Computed values

Calculations on GaYSi (I41md) with r²SCAN yield a spectral width of the hyperbolic regime of 0.00 eV and a mean imaginary dielectric constant ε₂ due to interband transitions at wavelengths of 800 to 2500 nm of 41. Calculations on Zr4C2BiS (P-6m2) with r²SCAN yield a DOS at the Fermi level (SOC included) of 0.31 per eV per atom. With r²SCAN with spin–orbit coupling, we obtain for Ag4SiP8 (I41/a) a valence-band spin-splitting energy of 0.00 meV, a linear-in-k valence-band spin-splitting parameter of 0.00 eV Å, a spin splitting Δ_CB of 0.00 meV and a conduction-band spin-splitting coefficient α of 0.00 eV Å. With r²SCAN+U, we obtain for MnCaF4 (C2/c) an average spin moment per Mn atom including induced moments of 5 μB. Calculations on Ga2Ru2La2B (C2/m) with r²SCAN yield an elastic tensor component C46 of -13.2 GPa. With r²SCAN, we obtain for Ru2As3 (C2/m) an ε_2^inter(3 eV) of 17 and an ε_2^inter(5 eV) of 16. Calculations on Pt3Cu3Se8 (R-3m) with r²SCAN yield a Bader volume averaged over Cu sites of 14.4 Å³, a Bader volume averaged over Pt sites of 17.7 Å³ and a Bader volume averaged over Se sites of 24.8 Å³. Calculations on Ag2RhMg4 (R-3m) with r²SCAN yield a ρ × λ (worst axis) of 15.1 ×10⁻¹⁶ Ω m². With r²SCAN, we obtain for Mn2TiB2 (I4/mmm) a magnitude of the Mn quadrupole coupling constant of 35.5 MHz, a highest nuclear quadrupole resonance frequency of manganese of 10.7 MHz, an electric field gradient (EFG) V_zz at boron nuclei of -0.47 ×10²¹ V/m², a B quadrupolar asymmetry parameter η_Q of 0.00, a magnitude of the B quadrupole coupling constant of 0.462 MHz and a highest nuclear quadrupole resonance frequency of boron of 0.231 MHz. Calculations on La2YFeBi (P4/mmm) with r²SCAN+rVV10 yield a reflectance dip wavelength of 480 nm and a reflectance at the local minimum of the reflection spectrum of 44 %. With r²SCAN, we obtain for RbAgH2F4 (I222) an a-axis electron effective mass of 0.57 m_0, an effective mass of electrons along the crystallographic c axis of 0.59 m_0 and an electron m* (∥ b) of 0.67 m_0. With r²SCAN, we obtain for ZrRhSr2O6 (P-1) a mass per unit volume of 5.98 g/cm³. Calculations on AlCuNiCa (R3m) with r²SCAN yield a first-neighbor distance r(Ni–Al) of 2.42 angstrom, a first-neighbor distance r(Cu–Al) of 2.45 angstrom and a first-neighbor distance r(Ca–Ni) of 2.79 angstrom. Calculations on CaAgZn2Al2 (P-3m1) with r²SCAN yield a spectral width of the hyperbolic regime of 0.00 eV and a mean imaginary dielectric constant ε₂ due to interband transitions at wavelengths of 800 to 2500 nm of 25. Calculations on CaB2N2H10 (C2) with r²SCAN+rVV10 shifted to the HSE06 gap yield a long-wavelength limit of the optical refractive index n_∞ of 1.66, an ion-clamped dielectric constant of 2.76, a refractive index n (λ = 589 nm) of 1.68, a static electronic birefringence of 0.013, a birefringence value (Δn) at λ = 589 nm of 0.014 and a constringence of 48. Calculations on Na3Ni5O10 (P-1) with r²SCAN+U shifted to the HSE06 gap yield a refractive index at 589 nm for light polarized at 28° to b of 2.24, a principal refractive index at 589 nm (axis inclined 47° to c) of 2.89 and a refractive index at 589 nm for light polarized at 5° to a of 3.06.